{"formula": "CdTe", "sg": "F-43m", "case": "in biaxial tension in (110), equal strains in the plane, free along its normal", "xc": "DFT (r2SCAN)", "d(Cd–Te) of the most stretched bond at biaxial strain ε = 10% [Å]": 3.052}